Computed values

interstitial H in the W(110) subsurface, 10.5 H/nm² adlayer (6 per cell), weakest-bound atom placed in its most stable position at most 2.15 Å beneath the surface, all others adsorbed
functional: r2SCAN+rVV10 on rescaled rev-vdW-DF2 geometries
remark: the same calculation in rev-vdW-DF2 missed its lab check on pure metals
energy difference ΔE with respect to H at the surface adsorption site: 1.39 eV

interstitial H impurity in the subsurface of Rh(211) (stepped), 15.5 H/nm² adlayer (11 per cell), weakest-bound atom placed in its most stable position at most 2.15 Å beneath the surface, all others adsorbed
functional: rev-vdW-DF2
remark: this method missed its lab check on pure metals
energy difference ΔE with respect to H at the surface adsorption site: 0.58 eV